Simulation summary

According to MACE-MPA-0 (machine-learned potential), a neutral H interstitial in Mg3Zn5O8 in Pm (32-atom cell, from the pure elements) has a formation energy of 1.1 eV.

At the r2SCAN meta-GGA level, a neutral Si vacancy in Ta3Ni2Si in Fd-3m (24-atom cell, from the pure elements) (remark: doubtful: it includes the strain energy of another functional's geometry) shows a formation energy of 3.9 eV.